Crystal  Symmetry  System  Method  Remark  Result
Rb2In2PbSn  P4mm  -  r²SCAN+rVV10  doubtful  density of electronic states g(E) within roughly 0.4 eV on either side of the Fermi level 0.224 states/eV per atom
Sc₄SSeTe₄  No. 6  -  HISS  -  calculated direct band gap 1.643 eV
Cu2CdSnSe3Te  Cm  -1% biaxial strain in the (010) plane  r2SCAN  without LO-TO splitting  highest-frequency Γ mode without LO–TO splitting 224 1/cm
CsOsF6  R-3m  on the lattice of FrOsF6  optB86b-vdW  -  calculated band gap Eg 1.26 eV
SnPt₆Mg  No. 123  -  PBEsol  -  elastic constant C33 301.7 GPa; elastic constant C44 101.3 GPa; Poisson's ratio (Hill) 0.332; longitudinal wave velocity of the polycrystalline aggregate 4.361 km/s; polycrystalline shear wave velocity 2.185 km/s; Debye temperature from elastic wave velocities 292.7 K
AlPdMo₃Ti₃  No. 146  -  EAM (force field)  without LO-TO splitting  highest-frequency Γ mode without LO–TO splitting 369 1/cm
Au₂AsPO₈  No. 5  -  DD-RSH-CAM  -  calculated band gap Eg 5.39 eV
Sn2Ge5Si  R3m  -  HSE06  -  atomic volume 25.4 Å3/atom